DFT results

According to HSE06, N_O point defect close to the interface of amorphous SiO2 on amorphous InGaZnO4 (3.0 Å into the amorphous InGaZnO4 from interface 1, at a site bonded to 1 Ga + 1 In + 2 Zn) (remark: one site in one model; one charge is only metastable; the glass itself may hold the carrier; includes a wider rearrangement of the stack; not converged with the cell's size; an unsure charge correction; its depth differs with its charge; this method missed its lab check; includes rebonding) has a vertical level above valence band of amorphous InGaZnO4 (charge +3 to +4) of 0.42 eV, a relaxation energy after the vertical transition (charge +3 to +4) of 2.21 eV and a mass-weighted displacement ΔQ between the charge states (+4/+3) of 27.9 amu^½ Å.